Calculated properties

[r2SCAN+rVV10] Cl2 on Si0.5Ge0.5(100)-(2×1):Cl, one Cl on every dimer atom, coverage 0.82 per nm², intact (remark: one random arrangement of the alloy; at best metastable, as a reacted form is lower in r2SCAN+rVV10): shortest nonbonded distance from adsorbate Cl to surface Cl = 3.07 Å, largest change in Cl-Cl bond length on adsorption = 0.011 Å